tetragonal KCu2Se2 in I4/mmm, No. 139 (r2SCAN structure) was studied in PBEsol + Boltzmann transport with a constant mean free path (remark: not checked against measurements), where its transverse ordinary magnetoresistance Δρ/ρ0 (three-axis mean, B × mean free path = 100 T·nm) equals 1.0 %, its transverse ordinary magnetoresistance Δρ/ρ0 (three-axis mean, B × mean free path = 1000 T·nm) equals 43 %, its orbital Δρ∥/ρ0 averaged over three axes at Bℓ = 100 T·nm equals 0.32 % and its orbital Δρ∥/ρ0 averaged over three axes at Bℓ = 1000 T·nm equals 5.2 %.
Within r2SCAN-D4//rev-vdW-DF2, the process 1/2 Nb2Cl10 (solid) → NbCl5 (gas) (molecular crystal, space group P21/c, 2 formula units per primitive cell) (remark: the same calculation in rev-vdW-DF2 missed its lab check on differences between like compounds) is found to have an electronic energy change on sublimation (no vibrational terms) of 71.0 kJ mol⁻¹ and a ΔH_sub(298 K) of 66.2 kJ mol⁻¹.
Within ωB97X-D3(BJ), gaseous Mo(PhEt)⁺ (doublet, cation of: (ethylbenzene)molybdenum) is found to have a zero-point energy of 4.339 eV.
Within r2SCAN, an O atom (bonded to 3 Ga at 1.81 to 1.93 Å) in non-crystalline Ga-Zn oxide of metal composition Ga:Zn = 1:1 (defect-free, quenched sample 1) (remark: such values missed their lab check; a learned potential made the glass) is found to have a ¹⁷O NMR quadrupolar coupling parameter C_Q of 5.28 MHz and an asymmetry ηQ of the quadrupole coupling tensor of 0.35.
Within PBEsol on rescaled r2SCAN geometries, an unsupported (111) film with a thickness of 1.83 nm, made of cubic TiN in Fm-3m, No. 225 (15 atomic layers, both faces Ti-terminated) (remark: not checked against measurements) is found to have an energy per atom relative to the bulk crystal at 0 K (excess atoms referenced to Ti metal) of 0.116 eV/atom and a surface energy per nominal area at 0 K (excess atoms referenced to Ti metal) of 1.81 J/m².
Within RPBE + Boltzmann transport with electron-phonon scattering, cubic Li2MgPb in Fm-3m, No. 225 (remark: the same calculation in r2SCAN missed its lab check on Hall coefficients for a constant mean free path; the functionals disagree on the Hall coefficient's sign) is found to have an ordinary Hall effect (OHE) coefficient at 295 K (weak field, negative for electrons) of -0.385 ×10⁻¹⁰ m³/C and a lattice-scattering-limited Hall mobility at 295 K of 1.8 cm2/V·s.
Within RPBE ΔSCF on r2SCAN+rVV10 geometries, a surface Co atom (bonded to 7 Si, and to Se of the adsorbate; 0.5 Å below the adsorbate-free surface's top heavy atom) beside reacted H2Se (split into HSe (on Co and Si) and H (on Co)) on bare CoSi2(111), ending in a Si-Co-Si trilayer (coverage 0.91 per nm²) (remark: its lab check passed, but had no case like this; other products may be lower) is found to have a Co 2p3/2 CLS relative to the substrate component of -0.21 eV.
Within ωB97M-V//ωB97X-D3(BJ), the gas-phase dissociation Si(SiMe3)Cl3⁻ → SiCl3 + SiMe3⁻ (remark: not checked against measurements) is found to have a reaction energy for dissociation at 0 K of 3.13 eV.